First-principles data

[r²SCAN+U] La3Ni2O7 (Cmcm): ε2^inter(3 eV) = 0.68, ε2^inter(5 eV) = 1.7
[DFT (r2SCAN)] tetragonal YIrAsO (No. 129): ε2^inter(3 eV) = 8.9, ε2^inter(5 eV) = 7.7
[DFT (r2SCAN)] monoclinic Y6PdAs2Se3 (No. 12): ε2^inter(0.5 eV) = 51, ε2^inter(0.75 eV) = 29, ε2^inter(1 eV) = 22, ε2^inter(1.25 eV) = 11, ε2^inter(1.5 eV) = 6.9, ε2^inter(2 eV) = 4.0
[DFT (r2SCAN)] antiperovskite Co3PdN: ε2^inter(0.5 eV) = 24, ε2^inter(0.75 eV) = 32, ε2^inter(1 eV) = 30, ε2^inter(1.25 eV) = 29, ε2^inter(1.5 eV) = 28, ε2^inter(2 eV) = 25
[DFT (r2SCAN)] rhombohedral La4RhAgAu2 (No. 166): ε2^inter(3 eV) = 11, ε2^inter(5 eV) = 7.7
[DFT (r2SCAN)] tetragonal Sr5Mg4Ag (No. 123): ε2^inter(0.5 eV) = 69, ε2^inter(0.75 eV) = 20, ε2^inter(1 eV) = 11, ε2^inter(1.25 eV) = 6.3, ε2^inter(1.5 eV) = 5.9, ε2^inter(2 eV) = 11
[DFT (r2SCAN)] orthorhombic TiIr2Al8 (No. 71): ε2^inter(0.5 eV) = 33, ε2^inter(0.75 eV) = 26, ε2^inter(1 eV) = 18, ε2^inter(1.25 eV) = 15, ε2^inter(1.5 eV) = 22, ε2^inter(2 eV) = 20
[DFT (r2SCAN)] rhombohedral Ni2AuSn2Sb2 (No. 166): ε2^inter(0.5 eV) = 71, ε2^inter(0.75 eV) = 45, ε2^inter(1 eV) = 31, ε2^inter(1.25 eV) = 28, ε2^inter(1.5 eV) = 29, ε2^inter(2 eV) = 28
[DFT (r2SCAN)] ScPd5B (P4/mmm): ε2^inter(3 eV) = 19, ε2^inter(5 eV) = 10
[DFT (r2SCAN)] Ca5Pd2Sb (I4/mcm): ε2^inter(3 eV) = 8.3, ε2^inter(5 eV) = 4.5
[r²SCAN+rVV10] rhombohedral La4PTe3 (No. 166): ε2^inter(0.5 eV) = 48, ε2^inter(0.75 eV) = 12, ε2^inter(1 eV) = 4.1, ε2^inter(1.25 eV) = 2.7, ε2^inter(1.5 eV) = 2.5, ε2^inter(2 eV) = 2.4
[DFT (r2SCAN)] rhombohedral Ta2MnFe3 (No. 166): ε2^inter(0.5 eV) = 41, ε2^inter(0.75 eV) = 37, ε2^inter(1 eV) = 44, ε2^inter(1.25 eV) = 40, ε2^inter(1.5 eV) = 38, ε2^inter(2 eV) = 34
[DFT (r2SCAN)] tetragonal TiRhIrGe (No. 119): ε2^inter(0.5 eV) = 44, ε2^inter(0.75 eV) = 29, ε2^inter(1 eV) = 22, ε2^inter(1.25 eV) = 26, ε2^inter(1.5 eV) = 22, ε2^inter(2 eV) = 25
[r²SCAN+U] Cu2TaF8 (P-3m1): ε2^inter(0.5 eV) = 0.00, ε2^inter(0.75 eV) = 0.00, ε2^inter(1 eV) = 0.00, ε2^inter(1.25 eV) = 0.00, ε2^inter(1.5 eV) = 0.02, ε2^inter(2 eV) = 0.11
[DFT (r2SCAN)] tetragonal Y2InAlC (No. 123): ε2^inter(0.5 eV) = 13, ε2^inter(0.75 eV) = 24, ε2^inter(1 eV) = 26, ε2^inter(1.25 eV) = 31, ε2^inter(1.5 eV) = 30, ε2^inter(2 eV) = 24
[DFT (r2SCAN)] tetragonal La2Pd4Pt2Ge (No. 139): ε2^inter(0.5 eV) = 85, ε2^inter(0.75 eV) = 47, ε2^inter(1 eV) = 30, ε2^inter(1.25 eV) = 29, ε2^inter(1.5 eV) = 24, ε2^inter(2 eV) = 16
[DFT (r2SCAN)] SrNi3In2 (P6/mmm): ε2^inter(0.5 eV) = 49, ε2^inter(0.75 eV) = 47, ε2^inter(1 eV) = 51, ε2^inter(1.25 eV) = 22, ε2^inter(1.5 eV) = 15, ε2^inter(2 eV) = 7.8
[DFT (r2SCAN)] monoclinic Sr3Al2Ge2 (No. 12): ε2^inter(0.5 eV) = 8.2, ε2^inter(0.75 eV) = 10, ε2^inter(1 eV) = 12, ε2^inter(1.25 eV) = 15, ε2^inter(1.5 eV) = 15, ε2^inter(2 eV) = 12
[DFT (r2SCAN)] monoclinic Sr3Pd2Si4 (No. 12): ε2^inter(0.5 eV) = 31, ε2^inter(0.75 eV) = 24, ε2^inter(1 eV) = 11, ε2^inter(1.25 eV) = 9.9, ε2^inter(1.5 eV) = 13, ε2^inter(2 eV) = 11
[DFT (r2SCAN)] monoclinic Sc3AsTe2 (No. 12): ε2^inter(0.5 eV) = 19, ε2^inter(0.75 eV) = 14, ε2^inter(1 eV) = 13, ε2^inter(1.25 eV) = 9.6, ε2^inter(1.5 eV) = 6.9, ε2^inter(2 eV) = 5.7
[DFT (r2SCAN)] TiRhAs (P-62m): ε2^inter(0.5 eV) = 60, ε2^inter(0.75 eV) = 49, ε2^inter(1 eV) = 36, ε2^inter(1.25 eV) = 32, ε2^inter(1.5 eV) = 30, ε2^inter(2 eV) = 20
[DFT (r2SCAN)] Fe2Ni9Zn (P4/mmm): ε2^inter(3 eV) = 13, ε2^inter(5 eV) = 5.0
[DFT (r2SCAN)] orthorhombic CsPdH2 (No. 63): ε2^inter(3 eV) = 2.3, ε2^inter(5 eV) = 1.5
[DFT (r2SCAN)] hexagonal Sr2Mg6Zn3 (No. 189): ε2^inter(0.5 eV) = 94, ε2^inter(0.75 eV) = 50, ε2^inter(1 eV) = 46, ε2^inter(1.25 eV) = 25, ε2^inter(1.5 eV) = 15, ε2^inter(2 eV) = 5.7